First-principles data

Formula; Symmetry; System; Theory; Result
WSi2; I4/mmm; Ca_Si center; r2SCAN; "q_Bader(Ca) 1.09 e; local magnetic moment on Ca 0 Bohr magnetons; relaxation volume 13.4 Å3; nearest Ca–Si separation 2.68 Å; nearest Ca–W separation 2.71 Å"
one Ca atom on a free-standing trigonal-prismatic (1H) NbS2 monolayer missing one S atom from its upper face; -; adsorbed from above; rev-vdW-DF2; "net atomic charge of Ca from Bader analysis 1.46 e; Ca magnetic moment (Hirshfeld) 0.00 Bohr magnetons; N↑ − N↓ 0.0 Bohr magnetons; minimum Ca–S separation 2.58 Å"
one Ca atom on a free-standing 1H-TaS2 sheet with an O impurity on one S site of the upper surface; -; as adsorbed, bottom-side approach; rev-vdW-DF2; "net atomic charge of Ca from Bader analysis 1.46 e; Ca magnetic moment (Hirshfeld) 0.00 Bohr magnetons; N↑ − N↓ 0.0 Bohr magnetons; minimum Ca–S separation 2.56 Å"
Ni2Al3; P-3m1; vacancy-assisted Ca migration, on the Al sublattice, in a pair with one Al vacancy; r2SCAN; "Q_Bader(Ca), lowest-energy state 1.37 e; magnetic moment of Ca in the lowest-energy state 0 Bohr magnetons; ΔV_rel (ground state) 1.0 Å3; closest Ca-Ni contact in the lowest-energy structure 2.66 Å; closest Ca-Al contact in the lowest-energy structure 3.11 Å"